Crystal  Symmetry  System  Functional  Remark  Result
NiCr<sub>5</sub>S<sub>8</sub>(100)  P-1  t<sub>film</sub> = 10.1 Å  vdW-DF-cx  not the ground state  WF 5.15 eV
ZrTiSe2Te2  -  neutral Ti-on-Te antisite in a sheet, 36-atom cell  HSE06  -  calculated ε(lowest unoccupied) − ε(highest occupied) 0.249 eV